Simulation summary

Within r2SCAN, H at the Σ7 (111) twist grain boundary in fcc Cu (interstitial, 0.86 solute atoms per nm²) (remark: the solute changed the boundary's structure) is found to have a nearest-neighbour H–Cu spacing (minimum) of 1.87 Å, a hydrogen solute charge by Bader partitioning of -0.28 e and a grain boundary expansion relative to the clean boundary, measured along the boundary normal of 0.01 Å.